Simulation summary

DFT-r2SCAN gives the (01-12) surface of Zr7NbMo (No. 146) a surface energy of 1.8 J/m2.
DFT-PBEsol predicts that the (211) surface of TiTaRu2 (No. 225) has a surface energy of 2.7 J/m2.
DFT-r2SCAN predicts that the (110) surface of Zn2Al3SiAsTe7 (No. 6) has a surface energy of 0.3 J/m2.
DFT-PBEsol gives the (001) surface of Fe4RuSi5 (No. 51) (non-spin-polarized) a surface energy of 1.6 J/m2.
DFT-PBEsol gives the (0001) surface of Mg6B2N (No. 187) a surface energy of 0.6 J/m2.
DFT-r2SCAN predicts that the (310) surface of Sr3PbO4 (No. 221) has a surface energy of 0.7 J/m2.
DFT-r2SCAN predicts that the (21-31) surface of Rb3Mo2N5 (No. 167) (remark: perhaps lowered by a distortion) has a surface energy of 0.7 J/m2.
DFT-r2SCAN predicts that the (100) surface of HfNi3 (No. 221) (non-spin-polarized) has a surface energy of 2.4 J/m2.
r²SCAN+D4 predicts that the (010) surface of PtGeS (Pca21) has a surface energy of 0.9 J/m2.
DFT-r2SCAN gives the (001) surface of CaPr2YZn2 (No. 99) a surface energy of 0.6 J/m2.
r²SCAN+rVV10 predicts that the (20-1) surface of AlSb (Cm) has a surface energy of 0.6 J/m2.
DFT-r2SCAN predicts that the (10-10) surface of PtBe4Al (P-6m2) has a surface energy of 1.4 J/m2.
r²SCAN+rVV10 predicts that the (120) surface of LiLuMg18Se16S4 (P4/m) has a surface energy of 0.6 J/m2.
DFT-r2SCAN gives the (1-21) surface of HfGeBr4Cl2 (No. 1) a surface energy of 0.1 J/m2.
DFT-r2SCAN gives the (010) surface of CaLaNb2O3N3 (No. 6) a surface energy of 1.3 J/m2.
DFT-r2SCAN predicts that the (21-31) surface of Cu4InB6Se6 (No. 148) (remark: perhaps lowered by a distortion) has a surface energy of 0.5 J/m2.